Calculated properties

hexagonal Sc3NiAl5 (space group P-62m) / SevenNet-l3i5 (machine-learned potential) (remark: without LO-TO splitting) / maximum zone-center phonon frequency (no LO-TO splitting): 319 1/cm
tetragonal Pt3CuAl2 (space group P4/mmm) / MACE-MPA-0 (machine-learned potential) (remark: without LO-TO splitting) / maximum zone-center phonon frequency (no LO-TO splitting): 302 1/cm
tetragonal CaBi2F8 (space group I4/mmm) / SevenNet-0 (machine-learned potential) (remark: without LO-TO splitting) / maximum zone-center phonon frequency (no LO-TO splitting): 384 1/cm
monoclinic Pt5Cu (space group C2/m) / MACE-MPA-0 (machine-learned potential) (remark: without LO-TO splitting) / maximum zone-center phonon frequency (no LO-TO splitting): 194 1/cm